Calculated properties

DFT-r2SCAN gives BaCuAuSn2 in No. 119 a real part ε1 of the complex permittivity for 633 nm light of 3.6 and an imaginary dielectric function ε2(633 nm) of 15.
DFT-r2SCAN gives Nb12P7 in P-6 a real part ε1 of the complex permittivity for 633 nm light of -0.99 and an imaginary dielectric function ε2(633 nm) of 29.
DFT-r2SCAN predicts that Ir2CuSn4 in No. 166 has a real part ε1 of the complex permittivity for 633 nm light of -0.78 and an imaginary dielectric function ε2(633 nm) of 17.
DFT-r2SCAN predicts that Y8C4O3 in C2/m has a real part ε1 of the complex permittivity for 633 nm light of 3.3 and an imaginary dielectric function ε2(633 nm) of 8.6.
DFT-r2SCAN predicts that RhPd2In6 in P-3m1 has a real part ε1 of the complex permittivity for 633 nm light of -9.5 and an imaginary dielectric function ε2(633 nm) of 8.8.
DFT-r2SCAN gives Ba2RhZn3Sn4 in No. 115 a real part ε1 of the complex permittivity for 633 nm light of -5.7 and an imaginary dielectric function ε2(633 nm) of 18.
DFT-r2SCAN gives Ru3RhAl4 in I4/mmm a real part ε1 of the complex permittivity for 633 nm light of -0.25 and an imaginary dielectric function ε2(633 nm) of 5.5.
DFT-r2SCAN predicts that Sr2Ga3Ge4 in No. 64 has a real part ε1 of the complex permittivity for 633 nm light of -8.6 and an imaginary dielectric function ε2(633 nm) of 27.